Computed values

AlN(101̄0) with 4.3 × 10¹⁴ NH₂ cm⁻² replaced by Br, starting from one NH₂ per top Al and one H per top N, surface area of 0.93 nm² per cell; r²SCAN+rVV10; number of cleaved back bonds in the supercell 0
α-Al₂O₃, Co on the Al site, charge -2, spin 1, about C3 symmetry, nucleus: Al with 6 O at 1.80 to 2.08 Å, 2.72 Å from the atom with the most spin, mean of 3 alike; DD-PBE0 on HSE06 geometries; ²⁷Al nuclear quadrupole coupling constant (NQCC) -3.11 MHz; atomic spin population (Voronoi partitioning) -0.002 electrons
polar orthorhombic (Pca21) HfO2 with La on 6.25% of the cation sites and compensating vacancies on 1.56% of the O sites, clamped to the polar phase's (111) plane at -1% biaxial strain, in its own lowest orientation, one quasi-random Hf30La2O63 cell; LDA (remark: not checked against measurements); computed band gap E_g (counting any defect levels) 3.46 eV
(101) surface of α-cristobalite SiO₂ with 4.9 Q³ silanols/nm², band of the Si-O stretch of OH bonded to Hf and Si (one mode per cell) at the reacting site after the step Hf-O-H* + ZnEt2 → Hf-O-ZnEt* + C2H6 (earlier: HfCl4 binds at O-H and loses Cl as HCl, then H2O replaces the grafted group's Cl with OH, releasing HCl (three times)), in-plane cell area of 1.6 nm²; rev-vdW-DF2 (remark: not checked against measurements; the product may have lower forms); IR intensity per cell with the field normal to the surface 36 km/mol
ZnGaInO₄ [No. 10], W on the In site next to the Zn vacancy, Ga and Zn ordered in rows, charge 0, spin 1/2, on the In site with 6 O at a mean 2.19 Å, about C1 symmetry, nucleus: W with 7 O at 1.87 to 2.60 Å, part of the defect and with the most spin; PBEsol on HSE06 geometries (remark: transition-metal guests' couplings missed their lab check; sensitive to the k-mesh; the orbital term is left out, and may be large; the isotropic part lacks core polarization); ¹⁸³W anisotropic HFCC (A∥ − A_iso)/2 -28.0 MHz
interstitial O near the interface of nitrided SiO2 on Si(110), 0.4 Å into the amorphous SiO2 from interface 2, bonded to 2 Si at charge 0; TASK (remark: one site in one model; shallow levels aren't counted; the defect moves or rebonds away from this site); stable charge q for E_V ≤ E_F ≤ E_C of Si 0.00 e
a-In-Zn-O (cation ratio In:Zn = 1:1), Zn atom (bonded to 5 O; to 4 O without the defect; 2.31 Å from the defect) at interstitial H (charge +1; as a hydroxyl; nearest metals Zn at 2.3 Å, Zn at 2.3 Å, Zn at 2.6 Å, In at 2.6 Å and In at 2.8 Å); LAK on r²SCAN geometries (remark: such values missed their lab check; a learned potential made the glass); ⁶⁷Zn quadrupole coupling constant (C_Q) -22.5 MHz
a-Ga-Zn-O (cation ratio Ga:Zn = 1:2), O atom (bonded to 1 Ga and 2 Zn; 2.75 Å from the defect) at interstitial H (charge -1; as H on metal; nearest metals Ga at 1.7 Å, Zn at 1.7 Å, Ga at 2.6 Å, Zn at 2.9 Å and Zn at 3.3 Å); r2SCAN (remark: not checked against measurements; a learned potential made the glass; usually not the lowest form at this charge; without the cell's charged background, about 0.2 eV higher per unit of positive charge; with the core hole its sign may differ); O 1s binding energy shift in the initial-state approximation, relative to the O mean in the pristine film -0.10 eV; initial-state oxygen 1s core-electron binding energy minus that of the same atom without the defect 0.04 eV